γ-Y2Si2O7 (space group P21/c) by MACE-MPA-0 (machine-learned potential) → Debye temperature Θ_D from the average sound velocity 549.0 K
Sb2Te3 (space group R-3m) by DFT (LDA) → lowest optical-branch frequency at the BZ center (negative for an imaginary mode) 57.82 cm-1
GeS, 2D sheet, -2% biaxial strain in its plane by HSE06@PBE → conduction band minimum below the vacuum level 3.2 eV
ordered Cd0.75Zn0.25S0.25Se0.75 (space group Pm) by DFT-PBE → mean distance between the cadmium site and the 4 closest atoms 2.640 Å